First-principles data

## Cu2CaGeSe4 (I-4)
SOGGA results
median optical excitation energy: 2.888 eV

## Sc5Ga3N8 (C222)
TASK results
median optical excitation energy: 6.696 eV

## Föppl-structure LiO, uniaxially strained by -0.75% along [1-100]
GGA-PBEsol results
median optical excitation energy: 9.282 eV
energy relative to the unstrained structure: 0.300 meV atom⁻¹
tension-positive uniaxial stress: -1.165 GPa

## BeHg3SeTe3 (Amm2), at 2 GPa
r2SCAN meta-GGA results
median optical excitation energy: 3.389 eV

## MgTe (P42/mnm), +1% uniaxial strain along [100], other dimensions held
TASK results
median optical excitation energy: 7.201 eV

## CaZrPb2O6 (F-43m), on the lattice of CaTiPb2O6
HSE06+BSE results
median optical excitation energy: 6.759 eV

## SnHf3Cd4O12 (P-1)
GGA-PBEsol results
median optical excitation energy: 7.393 eV

## S (Cmcm)
rev-vdW-DF2 results
median optical excitation energy: 2.850 eV